Calculated properties

Q: What does r²SCAN give for a Pd substitutional on Cu in Ga<sub>2</sub>CuV (P4/mmm) (1 in 8)?
A: The density of states within about 0.4 eV of the Fermi level is 0.373 states/eV per atom.

Task: estimate the r²SCAN result for Sn substituting for Ga in Ta4ZnGaC2 (P-6m2) (1 in 4) (remark: doubtful).
Answer: substitution energy 0.86 eV

Q: What does r²SCAN give for a (001)-oriented film of Ni<sub>4</sub>Pt<sub>5</sub> (about 8 Å thick ({210} on the underlying cubic axes))?
A: The density of states within about 0.2 eV of the Fermi level is 1.054 states/eV per atom, the spin polarisation near the Fermi level is -46.33 % and the largest spin moment on one atom is 0.973 μB.

Q: What does v2-sregTM give for a C substitutional on N (site 7 of 8) in Cr<sub>3</sub>Ti<sub>5</sub>N<sub>8</sub> (P4mm) (12.5% C)?
A: The density of states within about 0.4 eV of the Fermi level is 0.454 states/eV per atom, the spin polarisation near the Fermi level is 10.84 %, the net spin moment of the cell is 6.123 μB and the largest spin moment on one atom is 2.250 μB.